Simulation summary

monoclinic ZrTiI5Br (space group Cm) by PBEsol+DMFT => largest lasting moment of a d shell in the paramagnet 1.546 μB, largest instantaneous moment of a d shell 1.923 μB
orthorhombic Ti8NbWN10 (space group Cmmm) by mBEEF (remark: doubtful: it includes the strain energy of another functional's geometry) => formation energy -1.5 eV per atom
Li6UO6 (space group R-3m), (10-11) surface, 15.5 Å film by HSE06 => surface energy 0.5 J/m²
hexagonal KCuSe (space group P63/mmc), P dopant on a Se site, 1/8 substitution by HLE16 (remark: doubtful) => net spin moment of the cell 0.351 μB, largest spin moment on one atom 0.076 μB
monoclinic Y3In3Se5S (space group Cm) by HSE06 (remark: doubtful: it includes the strain energy of another functional's geometry) => energy of mixing from YInSe2 and YInS2 in the R3m structure -0.770 meV/atom
trigonal H2P2ZrO6 (space group P-3), sheet, 2 ML by r²SCAN+D3(BJ) => cleavage energy 0.3 J/m²
Sn2PtS6 (space group C2/m) by rVV10 => lowest optical phonon at the zone centre (negative if imaginary) 63.37 cm⁻¹
tetragonal MgLaSn (space group I4/mmm), (100) facet, 9.1 Å thick layer by r²SCAN+SOC => work function 3.4 eV
Mg2Si (space group Pnma) by HSE06 => density of states within about 0.4 eV of the Fermi level 0.130 states/eV per atom
monoclinic MgLa2Y (space group C2/m), (100) facet, 7.8 Å thick layer by MACE-MPA-0 (machine-learned potential) => surface energy 0.7 J/m²
monoclinic Ca2Ni2Ga3 (space group C2/m), (100) facet, 13.4 Å thick layer by r2SCAN => work function 3.2 eV
tetragonal Al2TeSe4 (space group I4/m), neutral missing Al atom, 28-atom simulation cell, with respect to the elemental phases by r²SCAN-L => formation energy 4.3 eV
PtGeSb (space group P21/c) by r2SCAN => density of states within about 0.4 eV of the Fermi level 0.107 states/eV per atom
L12 NbRu3 (space group Pm-3m), Pt dopant on a Ru site, 1/24 substitution by PBEsol => substitution energy -1.1 eV
SrTa2O6, (010) film, film thickness ~8 Å, plane indexed on the ordered lattice by PBEsol => calculated band gap 3.7 eV
monoclinic Tl2ReCl2Br4 (space group C2/m), (110) facet, 11.5 Å thick layer by r²SCAN+rVV10 (remark: not the ground state) => largest spin moment on one atom 2.013 μB